Formula & Functional & Remark & Electronic reaction energy [eV] & Reaction free energy with each gas at 1 bar (200 °C) [eV] & Reaction free energy with each gas at 1 bar (300 °C) [eV] & Reaction free energy with each gas at 1 bar (400 °C) [eV] \\
\hline
reaction 5/2 Zr(N(CH3)2)4(g) + 2 AlCl3(g) → ZrAl2(s) + 3/2 ZrCl4(g) + 10 CH3NCH2(g) + 5 H2(g) & optB88-vdW//rev-vdW-DF2 & this method missed its lab check, putting depositions too far uphill & 12.97 & 3.42 & 1.77 & 0.11 \\
reaction MoCl5(g) + 11/3 SiH3CH3(g) → MoSi2(s) + 5/3 SiCl3CH3(g) + 9/2 H2(g) + 2 CH4(g) & RPBE//rev-vdW-DF2 & this method missed its lab check, putting depositions too far uphill & -5.36 & -6.83 & -7.12 & -7.42 \\